Relaxed structures from a DFT study of these cases:
- an O vacancy with added S near the interface of amorphous Al2O3 on amorphous SiO2
- an O vacancy near the interface of amorphous Al2O3 on amorphous SiO2

They can include metastable forms and reference structures, such as a clean host or a free molecule. Learned potentials proposed many of the starting structures, and made any amorphous part.

A periodic cell (Al52O147SSi35, charge +2), relaxed in r2SCAN:
235
Lattice="11 0 0 0 11 0 0 0 24.3453" pbc="T T T"
Al 2.401 8.351 0.035
Al 5.367 0.991 0.135
Al 2.528 2.909 0.144
O 2.885 6.33 0.198
Si 7.132 7.413 0.27
O 1.084 1.945 0.372
Si 8.931 5.154 0.408
O 4.205 8.673 0.383
O 4.093 2.154 0.53
Al 6.032 4.809 0.572
O 2.382 10.258 0.574
Al 0.895 0.199 0.702
Al 10.555 2.811 0.82
O 7.686 4.342 1.148
O 9.482 1.537 1.154
O 6.072 6.532 1.193
Al 9.857 7.758 1.224
O 8.09 8.278 1.307
Al 3.83 10.015 1.577
O 9.58 6.027 1.658
O 1.833 7.952 1.687
O 5.146 0.177 1.752
O 2.668 3.728 1.782
Al 2.397 6.281 1.933
O 5.476 4.096 2.076
Al 4.2 2.95 2.182
O 10.965 3.546 2.386
Al 8.526 1.24 2.513
O 0.647 10.846 2.46
O 10.476 8.553 2.606
Al 1.258 9.171 2.84
O 7.509 10.821 2.777
Al 5.447 6.745 2.916
Al 7.424 9.079 2.876
Al 7.16 4.083 2.976
Al 10.355 5.138 2.997
O 1.228 5.536 3.044
O 5.835 8.421 3.048
O 7.126 2.249 3.113
Al 5.958 0.847 3.247
Al 1.548 3.675 3.213
O 3.702 6.419 3.184
O 3.082 9.849 3.162
O 4.462 1.99 3.643
O 8.799 4.312 3.703
Al 0.366 0.869 3.844
O 9.636 1.311 3.922
O 1.7 1.982 3.903
O 6.391 5.582 3.943
O 10.108 6.292 4.308
Al 10.188 8.02 4.323
O 8.386 8.547 4.251
O 2.796 4.051 4.467
O 0.979 8.525 4.481
Al 3.898 10.244 4.654
O 5.599 10.812 4.697
Al 3.001 5.757 4.76
Al 3.209 2.329 4.985
Al 9.418 2.423 5.279
O 10.882 3.376 5.331
Al 9.127 5.175 5.318
O 0.344 10.888 5.39
O 3.081 0.522 5.603
O 3.527 8.787 5.615
Al 6.209 5.929 5.744
O 4.379 5.739 5.837
Al 7.888 8.176 5.946
O 8.014 6.361 6.018
Al 1.83 8.326 5.955
O 8.377 3.629 6.061
O 1.954 6.591 6.159
O 6.1 7.704 6.216
O 9.921 8.408 6.195
Al 6.428 0.035 6.275
Al 9.822 10.452 6.301
Al 1.666 0.157 6.547
O 7.989 10.048 6.499
O 9.576 1.247 6.611
O 6.55 1.641 6.734
O 3.548 2.949 6.715
O 10.292 5.465 6.719
Al 4.675 8.462 6.886
Al 0.002 3.919 6.963
O 6.089 4.601 7.036
Al 7.111 3.177 7.152
Al 4.318 4.567 7.264
O 1.628 9.527 7.346
O 5.519 9.965 7.273
Al 9.751 6.873 7.575
O 1.272 1.436 7.681
O 1.545 4.224 7.677
Al 1.797 5.946 7.859
O 8.375 8.047 8.123
Al 10.501 1.339 8.248
Al 2.513 2.797 8.239
O 9.999 10.537 8.161
O 10.136 3.111 8.331
O 3.508 5.879 8.359
Al 8.429 9.787 8.376
O 0.36 6.949 8.516
O 3.9 8.731 8.515
O 8.732 5.76 8.8
O 7.402 3.326 8.955
O 4.258 3.646 9.014
Al 2.34 9.374 9.012
Al 5.507 9.592 9.022
Al 9.011 4.082 9.289
Al 7.571 6.991 9.317
O 7.157 10.366 9.332
O 6.087 7.93 9.651
O 4.929 0.102 9.773
Al 5.865 3.669 9.821
O 1.903 2.697 9.925
O 2.344 10.803 10.03
O 10.79 0.996 10.133
Al 3.717 5.293 10.122
O 1.692 5.427 10.161
Al 0.682 6.865 10.267
O 1.91 8.151 10.297
S 10.158 9.269 10.319
O 5.666 5.321 10.379
Al 6.554 0.605 10.555
Al 1.58 1.226 10.832
O 9.795 4.174 10.846
O 8.259 0.92 10.965
O 5.987 2.408 11.085
O 7.785 6.867 11.071
Si 9.706 0.354 11.194
O 3.969 6.802 11.179
Al 5.8 6.989 11.248
Al 3.947 10.786 11.193
Al 1.484 3.934 11.258
O 10.281 7.694 11.258
Si 2.899 7.93 11.643
O 3.29 4.138 11.657
O 3.655 9.263 11.936
O 5.72 10.927 11.999
O 3.034 0.977 12.104
O 0.888 2.343 12.166
O 7.595 4.044 12.242
Si 8.922 7.181 12.18
Si 9.191 4.309 12.344
Si 6.442 2.996 12.601
O 0.839 4.938 12.574
O 10.221 0.535 12.698
O 1.856 7.34 12.706
O 6.01 7.753 12.816
O 9.335 5.829 12.909
O 8.515 8.367 13.156
Si 10.76 1.978 13.316
O 9.698 3.172 13.34
O 5.282 3.883 13.289
Si 3.673 4.047 13.261
O 6.858 1.715 13.497
Si 6.039 0.297 13.551
Si 1.567 5.961 13.571
Si 3.183 1.145 13.747
Si 7.006 8.457 13.868
O 3.046 2.737 13.993
O 3.034 5.345 13.993
O 4.615 0.596 14.238
O 6.809 10.052 14.176
O 2.078 0.235 14.464
O 0.608 6.385 14.762
O 0.09 1.729 14.854
O 7.047 7.73 15.29
Si 1.01 0.636 15.631
Si 10.948 6.52 16.23
O 0.19 10.377 16.154
O 9.766 5.432 16.448
O 10.314 7.998 16.432
O 1.792 1.335 16.82
Si 6.857 7.841 16.902
O 5.381 7.286 17.236
O 1.134 6.29 17.28
Si 10.658 9.334 17.282
O 7.073 9.418 17.334
O 8.139 1.179 17.633
O 1.714 3.759 17.649
O 7.786 6.722 17.595
Si 8.825 5.505 17.785
O 3.2 8.336 17.926
O 8.18 4.003 17.979
Si 1.858 2.243 18.142
O 9.424 9.963 18.083
Si 7.946 10.586 18.12
Si 1.86 5.245 18.26
O 3.413 5.698 18.277
Si 4.207 7.12 18.303
O 0.708 8.971 18.432
Si 7.992 2.511 18.625
O 3.291 2.006 18.855
O 9.758 6.05 18.995
Si 2.196 9 18.999
O 0.728 1.76 19.218
O 2.594 10.524 19.249
O 6.505 2.281 19.26
O 7.27 10.764 19.593
O 1.118 5.217 19.707
O 4.721 7.274 19.849
Si 3.314 0.786 19.928
O 9.036 2.414 19.884
O 4.811 0.391 20.245
Si 6.312 0.948 20.186
Si 10.678 5.717 20.29
O 2.336 8.12 20.355
Si 0.782 1.393 20.816
O 9.731 4.688 21.089
Si 3.665 7.516 21.063
O 10.962 0.079 21.248
O 2.368 1.225 21.195
Si 9.567 3.122 21.257
O 0.004 6.817 21.39
O 0.051 2.575 21.636
O 6.595 1.342 21.702
O 3.373 6.183 21.915
O 4.305 8.603 22.075
O 9.908 8.953 22.118
O 8.542 2.848 22.476
Si 10.098 10.498 22.506
Si 0.009 7.861 22.604
O 8.673 0.224 22.706
Si 7.713 1.507 22.839
O 1.517 8.34 22.926
O 2.501 4.06 23.251
Si 3.441 5.354 23.293
Si 5.057 9.134 23.364
O 5.096 10.707 23.396
O 6.488 8.382 23.54
O 4.971 4.902 23.608
O 8.005 6.227 23.9
O 10.831 10.513 23.932
O 10.476 7.347 24.049
O 6.908 1.7 24.231
O 10.046 4.185 24.212

A periodic cell (Al52O147SSi35, charge +2), relaxed in r2SCAN:
235
Lattice="11 0 0 0 11 0 0 0 24.3453" pbc="T T T"
Al 2.394 8.395 0.01
Al 5.362 1.022 0.111
Al 2.504 2.915 0.13
O 2.89 6.334 0.188
Si 7.142 7.424 0.217
O 4.194 8.71 0.332
O 1.049 1.967 0.369
Si 8.937 5.181 0.434
O 4.07 2.162 0.513
Al 6.035 4.812 0.57
O 2.363 10.292 0.577
Al 0.864 0.227 0.722
Al 10.538 2.843 0.85
O 9.468 1.567 1.183
O 7.689 4.372 1.174
O 6.084 6.551 1.152
Al 9.878 7.766 1.185
O 8.12 8.322 1.207
Al 3.841 10.039 1.553
O 5.157 0.204 1.722
O 9.566 6.058 1.697
O 1.864 7.991 1.664
O 2.637 3.724 1.767
Al 2.397 6.319 1.912
O 5.458 4.107 2.065
Al 4.178 2.964 2.168
O 10.937 3.601 2.414
O 10.533 8.561 2.549
O 0.632 10.898 2.487
Al 8.518 1.3 2.555
Al 7.447 9.119 2.763
Al 1.283 9.222 2.807
O 7.521 10.862 2.777
Al 5.449 6.805 2.866
O 5.848 8.482 2.931
Al 7.138 4.128 2.996
O 7.098 2.291 3.123
Al 10.323 5.17 3.061
O 1.249 5.581 3.06
O 3.71 6.47 3.143
O 3.076 9.901 3.133
Al 5.942 0.872 3.236
Al 1.539 3.714 3.204
O 4.407 1.989 3.624
O 8.758 4.378 3.774
Al 0.319 0.893 3.891
O 6.357 5.632 3.906
O 9.623 1.429 3.957
O 1.613 2.054 3.976
O 8.425 8.43 4.049
Al 10.225 8.042 4.262
O 2.82 4.08 4.426
O 10.168 6.31 4.398
O 0.998 8.594 4.453
Al 3.854 10.341 4.627
Al 2.983 5.794 4.691
O 5.551 10.827 4.657
Al 3.171 2.374 4.992
Al 9.392 2.517 5.337
Al 9.11 5.253 5.416
O 0.267 10.929 5.437
O 10.793 3.569 5.454
O 3.027 0.582 5.607
O 3.54 8.889 5.605
Al 6.16 5.988 5.699
Al 7.797 8.25 5.694
O 4.336 5.776 5.803
Al 1.867 8.401 5.919
O 7.94 6.461 5.996
O 6.037 7.796 6.026
O 1.941 6.651 6.091
O 9.947 8.476 6.141
O 7.978 10.053 6.073
Al 6.494 0.037 6.178
O 8.363 3.713 6.167
Al 9.687 10.5 6.357
O 6.513 1.682 6.528
Al 1.612 0.203 6.559
O 9.522 1.315 6.647
O 3.488 3.024 6.729
Al 4.724 8.59 6.847
O 10.164 5.619 6.916
O 6.052 4.65 6.991
Al 7.005 3.187 7.1
Al 10.874 4.054 7.114
Al 4.304 4.616 7.238
O 1.663 9.566 7.343
O 5.693 9.991 7.301
Al 10.059 7.25 7.467
O 1.254 1.487 7.706
O 1.472 4.307 7.744
Al 1.872 6.011 7.772
O 10.02 10.551 8.148
Al 10.482 1.334 8.225
Al 2.462 2.867 8.259
O 3.539 5.927 8.336
O 10.088 3.1 8.44
O 0.574 7.103 8.467
O 8.841 8.041 8.52
O 3.983 8.792 8.486
O 7.194 3.207 8.909
O 4.194 3.692 9.046
Al 2.425 9.421 8.988
Al 5.702 9.512 9.011
O 8.66 5.507 9.211
Al 8.978 9.671 9.233
Al 7.72 6.927 9.325
Al 8.797 3.843 9.36
O 6.142 7.765 9.468
O 7.336 10.117 9.581
O 5.082 0.074 9.726
Al 5.768 3.633 9.893
O 1.916 2.734 9.986
O 2.442 10.874 9.986
Al 3.755 5.365 10.114
O 10.819 1.096 10.162
O 1.762 5.468 10.22
Al 0.794 6.938 10.226
O 1.994 8.23 10.315
O 8.252 1.251 10.427
Al 6.649 0.55 10.515
O 5.667 5.285 10.466
Al 1.614 1.226 10.855
S 10.398 9.46 11.012
Si 9.605 1.631 11.115
O 9.516 3.383 11.072
O 4.029 6.875 11.144
O 7.784 7.073 11.09
Al 4.036 10.829 11.135
O 5.983 2.483 11.232
Al 5.866 6.994 11.204
O 10.371 7.678 11.198
Al 1.643 3.956 11.311
O 3.384 4.154 11.749
Si 2.974 7.993 11.661
O 3.724 9.334 11.941
O 5.824 10.952 11.983
O 3.098 1 12.081
Si 9.003 7.205 12.114
O 0.903 2.315 12.26
O 9.504 5.754 12.514
O 9.73 1.149 12.635
O 7.586 4.061 12.627
Si 9.163 4.214 12.554
O 0.932 4.928 12.578
O 1.956 7.361 12.733
Si 6.394 2.99 12.763
O 6.031 7.749 12.799
O 8.603 8.171 13.302
Si 3.67 4.037 13.375
Si 10.774 2.111 13.471
O 5.263 3.852 13.509
Si 6.094 0.248 13.559
O 6.886 1.68 13.578
Si 1.597 5.985 13.581
Si 3.219 1.107 13.733
O 9.957 3.48 13.71
Si 7.045 8.384 13.875
O 3.026 2.689 14.035
O 3.016 5.33 14.1
O 6.88 9.995 14.148
O 4.649 0.539 14.212
O 2.114 0.169 14.419
O 0.55 6.412 14.704
O 0.065 1.544 14.911
O 6.999 7.681 15.305
Si 1.089 0.513 15.639
Si 10.928 6.475 16.199
O 0.323 10.239 16.186
O 9.73 5.402 16.405
O 10.297 7.938 16.474
O 1.879 1.266 16.789
Si 6.831 7.807 16.913
O 1.137 6.182 17.205
O 5.356 7.25 17.237
Si 10.67 9.268 17.312
O 7.064 9.384 17.338
O 8.126 1.154 17.603
O 7.766 6.691 17.605
O 1.679 3.669 17.665
Si 8.81 5.475 17.76
O 8.163 3.975 17.945
O 3.129 8.223 17.899
O 9.429 9.963 18.04
Si 1.868 2.15 18.133
Si 7.943 10.564 18.101
Si 1.849 5.17 18.232
O 3.409 5.609 18.251
Si 4.177 7.045 18.288
O 0.668 8.908 18.509
Si 7.984 2.487 18.596
O 3.291 1.955 18.878
O 9.763 6.009 18.96
Si 2.187 8.935 18.995
O 0.731 1.598 19.171
O 6.497 2.254 19.23
O 2.659 10.448 19.18
O 7.285 10.748 19.581
O 1.118 5.203 19.682
O 9.041 2.402 19.847
O 4.702 7.226 19.825
Si 3.325 0.708 19.919
Si 6.322 0.931 20.174
O 4.829 0.357 20.262
Si 10.677 5.699 20.265
O 2.337 8.092 20.365
Si 0.772 1.31 20.79
O 9.737 4.669 21.073
Si 3.677 7.504 21.055
O 2.348 1.092 21.178
Si 9.604 3.095 21.216
O 10.889 0.064 21.295
O 10.996 6.817 21.351
O 0.111 2.577 21.534
O 6.631 1.362 21.672
O 3.393 6.186 21.923
O 4.315 8.63 22.024
O 9.875 8.914 22.173
O 8.635 2.777 22.466
Si 0.009 7.827 22.595
Si 10.052 10.461 22.561
O 8.613 0.158 22.776
Si 7.723 1.497 22.838
O 1.506 8.355 22.904
O 2.497 4.064 23.236
Si 3.448 5.351 23.296
Si 5.063 9.157 23.32
O 5.123 10.731 23.366
O 6.478 8.375 23.484
O 4.975 4.889 23.605
O 8.025 6.228 23.883
O 10.523 7.266 24.041
O 10.799 10.486 23.981
O 6.889 1.762 24.2
O 10.041 4.207 24.23

A periodic cell (Al52O147SSi35, charge +2), relaxed in r2SCAN:
235
Lattice="11 0 0 0 11 0 0 0 24.3453" pbc="T T T"
Al 5.317 1.032 0.142
Al 2.366 8.311 0.085
Al 2.468 2.949 0.221
O 2.867 6.324 0.284
Si 7.077 7.437 0.29
O 1.033 1.965 0.389
O 4.16 8.693 0.36
Si 8.873 5.169 0.472
O 4.055 2.208 0.577
Al 5.977 4.848 0.635
O 2.317 10.246 0.586
Al 0.845 0.213 0.698
Al 10.504 2.832 0.838
O 9.414 1.556 1.116
O 7.626 4.367 1.226
O 6.021 6.572 1.238
Al 9.812 7.747 1.265
O 8.052 8.306 1.303
Al 3.786 10.037 1.563
O 5.102 0.197 1.745
O 9.515 6.024 1.736
O 1.829 7.942 1.747
O 2.582 3.736 1.874
Al 2.367 6.268 2.039
O 5.401 4.162 2.148
Al 4.135 2.998 2.238
O 10.899 3.563 2.405
Al 8.465 1.286 2.487
O 0.605 10.881 2.461
O 10.461 8.595 2.597
Al 1.232 9.2 2.843
O 7.462 10.864 2.766
Al 7.373 9.123 2.85
Al 7.087 4.122 3.044
Al 5.409 6.785 2.978
O 7.059 2.286 3.114
Al 10.319 5.138 3.086
O 1.163 5.542 3.112
O 5.781 8.47 3.055
O 3.036 9.888 3.146
Al 5.907 0.869 3.25
O 3.676 6.409 3.304
Al 1.449 3.703 3.358
O 4.403 1.994 3.657
Al 0.281 0.88 3.848
O 9.599 1.45 3.864
O 8.729 4.255 3.851
O 1.6 2.005 4.019
O 6.377 5.64 4.009
O 8.359 8.552 4.171
O 10.027 6.38 4.303
Al 10.147 8.111 4.333
O 2.807 4.034 4.546
O 0.941 8.544 4.489
Al 3.86 10.261 4.635
O 5.53 10.877 4.708
Al 3.064 5.718 4.92
Al 3.188 2.299 5.017
Al 9.399 2.76 5.048
O 10.896 3.757 5.122
O 0.168 10.895 5.368
Al 9.153 5.419 5.465
O 3.512 8.767 5.533
O 2.992 0.498 5.588
Al 6.229 5.996 5.833
Al 1.839 8.279 5.918
Al 7.856 8.33 5.869
O 4.428 5.697 6.007
O 7.972 6.52 6.102
O 6.067 7.804 6.238
O 9.812 8.461 6.22
O 7.882 10.16 6.243
Al 6.374 0.12 6.294
O 8.63 3.874 6.26
O 2.041 6.586 6.256
Al 9.589 10.723 6.301
Al 1.546 0.074 6.475
O 9.574 1.554 6.479
O 6.632 1.754 6.684
O 3.659 2.862 6.808
Al 10.976 4.127 6.828
O 10.431 5.775 6.846
Al 4.605 8.517 6.849
O 6.227 4.609 7.062
Al 7.307 3.229 7.17
O 1.605 9.489 7.255
O 5.34 10.076 7.259
O 1.612 4.211 7.379
Al 4.468 4.452 7.397
O 1.213 1.403 7.567
Al 9.976 7.276 7.689
Al 2.333 2.729 8.003
Al 1.774 5.871 8.008
Al 10.466 1.527 8.128
O 9.912 10.787 8.086
O 10.339 3.314 8.306
O 3.795 8.627 8.494
O 3.484 5.663 8.57
O 0.691 7.438 8.559
O 8.722 8.411 8.551
O 7.754 3.396 8.942
O 8.911 6.005 8.866
Al 2.028 8.834 8.919
Al 5.387 9.627 8.973
Al 8.621 10.086 9.015
O 4.771 3.685 9.123
O 7.003 10.758 9.09
Al 9.275 4.327 9.274
Al 7.784 7.237 9.436
O 1.068 5.241 9.684
O 6.186 8.107 9.696
O 2.084 2.661 9.767
O 4.718 0.063 9.855
Al 6.333 3.795 9.853
O 10.78 1.28 10.012
O 1.729 10.432 10.072
Al 4.185 5.185 10.153
Al 6.349 0.716 10.383
O 6.012 5.392 10.498
O 2.042 7.837 10.528
Al 0.633 6.71 10.561
O 8.849 10.489 10.71
Al 1.588 1.304 10.772
Al 1.467 4.039 10.963
O 9.705 4.272 10.964
O 6.393 2.414 11.066
Si 10.101 0.331 11.151
O 7.844 7.056 11.177
O 10.328 7.63 11.205
O 4.185 6.685 11.302
Al 5.995 7.104 11.342
O 3.249 4.191 11.495
Al 4.223 10.721 11.466
S 0.871 10.165 11.572
Si 3.107 7.809 11.777
O 3.864 9.172 11.889
O 3.089 0.939 11.982
O 0.95 2.566 12.049
O 5.966 10.98 11.966
O 1.034 5.536 12.094
Si 9.096 7.372 12.187
O 9.786 1.17 12.488
Si 9.225 4.529 12.484
O 7.673 4.09 12.577
Si 6.547 2.999 12.673
O 6.101 7.859 12.919
O 9.309 6.022 13.034
O 5.219 3.789 13.101
Si 3.615 3.964 13.107
O 2.291 7.528 13.129
Si 10.782 2.248 13.217
O 8.644 8.511 13.228
O 10.063 3.632 13.513
Si 1.649 6.092 13.53
Si 6.17 0.3 13.579
O 6.902 1.744 13.613
Si 3.183 1.071 13.658
O 3.044 2.65 13.87
O 2.929 5.159 13.923
Si 7.157 8.502 13.947
O 4.636 0.491 14.041
O 6.898 10.098 14.279
O 2.136 0.141 14.412
O 0.164 1.658 14.64
O 0.573 6.246 14.678
O 7.148 7.755 15.357
Si 1.02 0.601 15.525
O 0.168 10.375 16.065
Si 10.955 6.464 16.171
O 10.384 7.97 16.342
O 9.743 5.426 16.435
O 1.782 1.34 16.701
Si 6.868 7.826 16.958
O 1.149 6.214 17.209
Si 10.669 9.314 17.204
O 5.402 7.217 17.255
O 7.02 9.406 17.4
O 8.146 1.161 17.61
O 1.617 3.695 17.662
O 7.815 6.73 17.663
Si 8.842 5.496 17.8
O 3.158 8.178 17.876
O 8.191 3.994 17.966
O 9.412 9.919 17.988
Si 1.815 2.164 18.085
Si 7.95 10.575 18.12
Si 1.849 5.185 18.233
O 3.423 5.575 18.222
Si 4.2 7.008 18.292
O 0.719 8.987 18.364
Si 8.003 2.498 18.604
O 3.252 1.96 18.8
Si 2.211 8.941 18.931
O 9.798 6.016 18.999
O 0.696 1.577 19.118
O 2.724 10.444 19.067
O 6.511 2.279 19.225
O 7.317 10.784 19.608
O 1.151 5.233 19.7
Si 3.324 0.712 19.842
O 9.049 2.388 19.855
O 4.658 7.186 19.85
O 4.829 0.4 20.21
Si 6.328 0.961 20.175
Si 10.701 5.684 20.308
O 2.314 8.14 20.339
Si 0.748 1.277 20.736
O 2.326 1.038 21.096
O 9.752 4.636 21.083
Si 3.628 7.519 21.072
O 10.824 0.052 21.211
Si 9.618 3.063 21.231
O 0.006 6.766 21.432
O 0.134 2.549 21.511
O 6.598 1.389 21.682
O 3.331 6.225 21.985
O 4.307 8.638 22.024
O 9.886 8.894 22.146
O 8.659 2.717 22.479
Si 10.023 10.451 22.506
Si 10.989 7.813 22.648
O 8.56 0.101 22.733
Si 7.704 1.462 22.846
O 1.496 8.3 22.965
O 2.464 4.084 23.309
Si 5.014 9.164 23.347
Si 3.41 5.374 23.354
O 5.046 10.741 23.397
O 6.437 8.397 23.549
O 4.943 4.923 23.648
O 7.947 6.23 23.95
O 10.801 10.543 23.899
O 10.45 7.313 24.098
O 6.869 1.718 24.211
O 9.97 4.205 24.239

A periodic cell (Al52O147SSi35, charge +2), relaxed in r2SCAN:
235
Lattice="11 0 0 0 11 0 0 0 24.3453" pbc="T T T"
Al 2.42 8.322 0.022
Al 5.356 0.983 0.126
Al 2.532 2.911 0.13
O 2.9 6.31 0.178
Si 7.142 7.385 0.211
O 4.226 8.648 0.345
O 1.099 1.932 0.367
Si 8.941 5.134 0.398
O 4.094 2.159 0.529
Al 6.048 4.787 0.56
O 2.411 10.23 0.569
Al 0.933 0.18 0.698
Al 10.564 2.801 0.785
O 9.443 1.557 1.052
O 7.701 4.32 1.155
O 6.1 6.514 1.168
Al 9.866 7.73 1.198
O 8.107 8.28 1.215
Al 3.859 9.962 1.575
O 5.135 0.167 1.736
O 9.559 6.006 1.665
O 1.88 7.928 1.683
O 2.662 3.75 1.765
Al 2.415 6.244 1.918
O 5.476 4.104 2.078
Al 4.19 2.963 2.18
Al 8.509 1.237 2.423
O 10.963 3.549 2.353
O 0.66 10.833 2.452
O 10.524 8.524 2.562
O 7.5 10.82 2.72
Al 7.416 9.079 2.763
Al 1.279 9.154 2.823
Al 5.469 6.741 2.893
Al 7.151 4.073 2.975
Al 10.367 5.123 2.997
O 1.227 5.535 3.045
O 5.82 8.434 2.953
O 7.119 2.241 3.099
Al 5.941 0.842 3.228
Al 1.536 3.666 3.206
O 3.727 6.393 3.167
O 3.08 9.83 3.151
O 4.439 1.989 3.63
Al 0.338 0.859 3.831
O 9.651 1.385 3.782
O 8.812 4.21 3.756
O 1.671 1.979 3.898
O 6.436 5.596 3.946
O 8.39 8.436 4.063
O 10.062 6.291 4.271
Al 10.188 8.019 4.279
O 2.797 4.039 4.444
O 0.973 8.537 4.485
Al 3.865 10.28 4.637
Al 3.018 5.741 4.739
O 5.551 10.834 4.675
Al 3.179 2.325 4.985
Al 9.334 2.619 5.029
O 10.874 3.451 5.285
Al 9.083 5.269 5.347
O 0.252 10.891 5.389
O 3.02 0.525 5.595
O 3.543 8.835 5.626
Al 7.836 8.262 5.743
O 4.387 5.693 5.819
Al 6.193 5.952 5.768
Al 1.862 8.329 5.942
O 8.371 3.737 6.089
O 7.986 6.461 6.066
O 1.983 6.592 6.119
O 6.066 7.759 6.109
O 7.928 10.074 6.088
Al 6.464 0.08 6.216
O 9.827 8.416 6.156
Al 9.642 10.501 6.23
O 9.416 1.348 6.355
Al 1.596 0.137 6.525
O 6.5 1.7 6.675
O 3.488 2.952 6.722
O 10.296 5.567 6.688
Al 10.96 4.01 6.91
Al 4.73 8.572 6.876
Al 7.11 3.201 7.147
O 6.078 4.626 7.083
Al 4.303 4.544 7.267
O 1.648 9.523 7.346
O 5.652 10.009 7.308
O 1.185 1.475 7.597
Al 9.794 6.994 7.551
O 1.486 4.245 7.686
Al 10.379 1.465 7.83
Al 1.808 5.962 7.82
O 9.979 10.73 8.053
Al 2.434 2.803 8.246
O 10.088 3.138 8.284
O 3.496 5.852 8.356
O 0.42 6.996 8.461
O 8.739 8.184 8.503
O 3.996 8.764 8.509
O 8.731 5.748 8.752
O 7.382 3.293 8.97
O 4.194 3.601 9.034
Al 2.432 9.389 8.986
Al 5.687 9.594 9.031
Al 8.913 9.815 9.062
Al 8.975 4.092 9.304
Al 7.707 7.029 9.361
O 7.342 10.37 9.497
O 6.181 7.908 9.622
O 5.041 0.068 9.792
Al 5.824 3.629 9.82
O 1.765 2.639 9.941
O 2.418 10.836 9.993
Al 3.687 5.269 10.126
O 1.66 5.418 10.175
Al 0.668 6.878 10.222
O 1.926 8.16 10.242
O 5.611 5.261 10.406
Al 6.586 0.612 10.646
O 10.824 0.592 10.593
S 10.494 9.63 10.83
Al 1.607 1.179 10.928
O 9.759 4.122 10.879
O 5.978 2.398 11.117
O 3.974 6.803 11.146
O 7.769 6.758 11.1
O 10.249 7.558 11.141
Al 5.821 6.938 11.224
Al 3.987 10.775 11.179
O 8.235 0.97 11.252
Al 1.422 3.926 11.263
Si 2.899 7.926 11.603
Si 9.609 0.41 11.717
O 3.236 4.099 11.653
O 3.64 9.262 11.918
O 3.035 0.939 12.128
Si 8.966 7.15 12.135
O 5.689 10.943 12.053
O 0.85 2.324 12.254
O 7.602 4.004 12.302
Si 9.185 4.324 12.395
Si 6.412 3.003 12.637
O 0.811 4.915 12.598
O 1.843 7.327 12.65
O 6.016 7.764 12.777
O 9.314 5.835 12.958
O 8.53 8.377 13.069
O 10.087 0.69 13.192
O 5.258 3.934 13.27
Si 3.647 4.044 13.252
Si 10.817 2.139 13.542
O 9.733 3.299 13.486
Si 1.55 5.971 13.549
Si 6.002 0.285 13.611
O 6.761 1.735 13.583
Si 3.17 1.119 13.776
Si 7.033 8.45 13.821
O 3.08 2.716 14
O 3.009 5.342 13.979
O 6.841 10.047 14.16
O 4.565 0.508 14.302
O 2.004 0.267 14.471
O 0.614 6.433 14.744
O 0.264 1.988 15.064
O 7.087 7.73 15.251
Si 1.051 0.716 15.723
Si 10.96 6.553 16.214
O 0.128 10.506 16.195
O 9.768 5.473 16.425
O 10.365 8.049 16.416
O 1.95 1.261 16.913
Si 6.871 7.845 16.864
O 5.389 7.294 17.191
O 1.14 6.272 17.26
O 7.081 9.422 17.304
Si 10.666 9.384 17.285
O 8.155 1.172 17.632
O 7.788 6.726 17.579
O 1.758 3.73 17.66
Si 8.832 5.511 17.766
O 3.217 8.35 17.902
O 8.204 4 17.964
O 9.417 9.939 18.117
Si 7.946 10.58 18.117
Si 1.927 2.23 18.2
Si 1.875 5.234 18.241
O 3.425 5.705 18.246
Si 4.222 7.127 18.269
O 0.744 9.034 18.41
Si 8.009 2.51 18.62
O 3.333 2.033 18.971
O 9.764 6.049 18.982
Si 2.226 9.011 18.989
O 0.768 1.735 19.244
O 6.521 2.276 19.257
O 2.653 10.518 19.288
O 7.265 10.755 19.586
O 1.128 5.21 19.686
O 4.737 7.274 19.816
O 9.05 2.411 19.883
Si 3.342 0.777 20.002
Si 6.335 0.951 20.197
O 4.84 0.39 20.314
Si 10.688 5.71 20.27
O 2.342 8.093 20.323
Si 0.791 1.367 20.844
Si 3.68 7.51 21.032
O 9.751 4.679 21.078
O 10.947 0.064 21.264
O 2.367 1.181 21.259
Si 9.584 3.114 21.259
O 0.011 6.82 21.362
O 0.065 2.564 21.644
O 6.641 1.357 21.703
O 3.409 6.179 21.898
O 4.298 8.621 22.032
O 9.902 8.931 22.152
O 8.573 2.838 22.49
Si 10.098 10.478 22.531
Si 0.016 7.834 22.599
O 8.674 0.204 22.745
Si 7.736 1.505 22.863
O 1.522 8.322 22.92
O 2.518 4.048 23.223
Si 3.462 5.34 23.271
Si 5.067 9.121 23.325
O 5.134 10.693 23.381
O 6.483 8.331 23.471
O 4.988 4.88 23.597
O 8.01 6.182 23.868
O 10.851 10.492 23.946
O 10.499 7.28 24.037
O 6.894 1.71 24.235
O 10.071 4.19 24.193
